cubic CoIrMnSi (F-43m), under 12 GPa by r²SCAN -> D(E) averaged from about 0.2 eV below to about 0.2 eV above EF 0.214 states/eV per atom, mean Fermi speed 6.729 10⁵ m/s, spin polarization near the Fermi level 99.93 %, largest local magnetic moment (spin contribution) 3.428 Bohr magnetons